Simulation summary

pyrite-type PtP2 (space group Pa-3), neutral P vacancy, 24-atom cell
functional: PBEsol
mean outward shift of the defect site's first shell of neighbours: -0.022 Å
largest shift of a host atom: 0.243 Å

trigonal TaMoS3Se (space group #156), V_S^0 center (site 3 of 3), 24-atom cell
functional: PBE+D3(BJ)
mean outward shift of the defect site's first shell of neighbours: 0.155 Å
largest shift of a host atom: 0.335 Å

In4GaAs2Sb3 (space group Cm), neutral In-on-As antisite (site 2 of 2), 30-atom cell
functional: r2SCAN
mean outward shift of the defect site's first shell of neighbours: 0.085 Å
largest shift of a host atom: 0.110 Å

monoclinic ZrTi5N6 (space group #12), Zr_Ti^0 center (site 1 of 3), 24-atom cell
functional: PBE
mean outward shift of the defect site's first shell of neighbours: 0.061 Å
largest shift of a host atom: 0.064 Å

cubic Li2Ca (space group #227), V_Li^0 center, 24-atom cell
functional: PBEsol
mean outward shift of the defect site's first shell of neighbours: -0.044 Å
largest shift of a host atom: 0.047 Å

zincblende SiGe, V_Si^0 center, 32-atom cell
functional: PBEsol
mean outward shift of the defect site's first shell of neighbours: -0.190 Å
largest shift of a host atom: 0.190 Å

rhombohedral PbSnSTe (space group #160), V_Sn^0 center, 28-atom cell
functional: PBE
mean outward shift of the defect site's first shell of neighbours: 0.078 Å
largest shift of a host atom: 0.297 Å

MgZnO2 (space group Pmn21), neutral O vacancy (next to 3 Mg and 1 Zn), under +2% of biaxial strain in the (001) plane ({0001} on the underlying hexagonal axes), 32-atom cell
functional: PBEsol
mean outward shift of the defect site's first shell of neighbours: -0.034 Å
largest shift of a host atom: 0.278 Å

WTiS2Te2 (space group P-6m2), neutral S-on-W antisite, 24-atom cell
functional: PBE+D3(BJ)
mean outward shift of the defect site's first shell of neighbours: 0.153 Å
largest shift of a host atom: 0.287 Å

MgMnS2 (space group Pm), neutral S vacancy (next to 3 Mg and 2 Mn), 32-atom cell
functional: PBE
mean outward shift of the defect site's first shell of neighbours: -0.129 Å
largest shift of a host atom: 0.543 Å

orthorhombic In2Al2P3As (space group #25), In_Al^0 center (next to 4 P), 32-atom cell
functional: r2SCAN
mean outward shift of the defect site's first shell of neighbours: 0.147 Å
largest shift of a host atom: 0.149 Å

tetragonal YInV2O8 (space group #82), v_V^0 center (site 2 of 2), 24-atom cell
functional: r2SCAN
mean outward shift of the defect site's first shell of neighbours: 0.254 Å
largest shift of a host atom: 0.324 Å

orthorhombic HfTi3Si8 (space group #21), V_Ti^0 center (site 1 of 2), 24-atom cell
functional: LDA
mean outward shift of the defect site's first shell of neighbours: -0.043 Å
largest shift of a host atom: 0.140 Å

cubic TiNbCo4 (space group #216), Ti_Nb^0 center, 24-atom cell
functional: LDA
mean outward shift of the defect site's first shell of neighbours: -0.011 Å
largest shift of a host atom: 0.031 Å

BiTeI (space group P3m1), neutral Bi vacancy, 27-atom cell
functional: r²SCAN+D3(BJ)
mean outward shift of the defect site's first shell of neighbours: 0.002 Å
largest shift of a host atom: 0.060 Å

rhombohedral Li2TaNbO6 (space group #146), V_Li^0 center (site 2 of 2), 40-atom cell
functional: PBEsol
mean outward shift of the defect site's first shell of neighbours: 0.104 Å
largest shift of a host atom: 0.128 Å

trigonal Sr2MgH6 (space group #164), V_H^0 center, 27-atom cell
functional: PBEsol
mean outward shift of the defect site's first shell of neighbours: -0.034 Å
largest shift of a host atom: 0.087 Å

GeSb2Se2Te2 (space group R3m), neutral Sb vacancy (next to 3 Se and 3 Te), 28-atom cell
functional: rev-vdW-DF2
mean outward shift of the defect site's first shell of neighbours: -0.027 Å
largest shift of a host atom: 0.288 Å

InGa3Al2N6 (space group Cm), neutral Al vacancy (site 2 of 2), 36-atom cell
functional: PBEsol
mean outward shift of the defect site's first shell of neighbours: 0.244 Å
largest shift of a host atom: 0.284 Å

A7 antimony, V_Sb^0 center, 32-atom cell
functional: PBEsol
mean outward shift of the defect site's first shell of neighbours: -0.063 Å
largest shift of a host atom: 0.205 Å

tetragonal HfTiO4 (hafnium titanate) (space group #119), V_Ti^0 center, 30-atom cell
functional: PBE
mean outward shift of the defect site's first shell of neighbours: 0.193 Å
largest shift of a host atom: 0.381 Å

monoclinic SnGeSb4Te8 (space group #12), Sb_Te^0 center (site 1 of 4), 42-atom cell
functional: rVV10
mean outward shift of the defect site's first shell of neighbours: -0.127 Å
largest shift of a host atom: 0.134 Å

WMoSe3Te (space group P3m1), neutral Se vacancy (site 1 of 3), 24-atom cell
functional: r²SCAN+rVV10
mean outward shift of the defect site's first shell of neighbours: -0.033 Å
largest shift of a host atom: 0.038 Å

monoclinic InGa3As2Sb2 (space group #6), V_As^0 center (next to 3 Ga and 1 In), 32-atom cell
functional: PBE
mean outward shift of the defect site's first shell of neighbours: -0.187 Å
largest shift of a host atom: 1.357 Å

AlCu (space group P4/mmm), neutral Al vacancy, 32-atom cell
functional: PBEsol
mean outward shift of the defect site's first shell of neighbours: -0.031 Å
largest shift of a host atom: 0.098 Å

cubic TaWMoRu (space group #216), V_Ta^0 center, 32-atom cell
functional: PBEsol
mean outward shift of the defect site's first shell of neighbours: -0.027 Å
largest shift of a host atom: 0.065 Å

trigonal GeSSe (space group #156), S_Se^0 center (site 1 of 2), 24-atom cell
functional: PBE+D3(BJ)
mean outward shift of the defect site's first shell of neighbours: -0.025 Å
largest shift of a host atom: 0.026 Å

trigonal InGaAl2P4 (space group #156), V_Ga^0 center, 32-atom cell
functional: PBEsol
mean outward shift of the defect site's first shell of neighbours: -0.081 Å
largest shift of a host atom: 0.100 Å

tetragonal B2SbAs (space group #115), V_As^0 center, 32-atom cell
functional: PBEsol
mean outward shift of the defect site's first shell of neighbours: 0.213 Å
largest shift of a host atom: 0.222 Å

BaPtSi3 (space group I4mm), neutral Ba vacancy, 25-atom cell
functional: PBEsol
mean outward shift of the defect site's first shell of neighbours: -0.071 Å
largest shift of a host atom: 0.146 Å

rhombohedral SiC (silicon carbide) (space group #160), V_C^0 center, under +2% of biaxial strain in the (111) plane, 54-atom cell
functional: PBEsol
mean outward shift of the defect site's first shell of neighbours: -0.009 Å
largest shift of a host atom: 0.186 Å

monoclinic SnSi2O6 (space group #5), V_O^0 center (site 2 of 3), 36-atom cell
functional: PBEsol
mean outward shift of the defect site's first shell of neighbours: -0.249 Å
largest shift of a host atom: 0.546 Å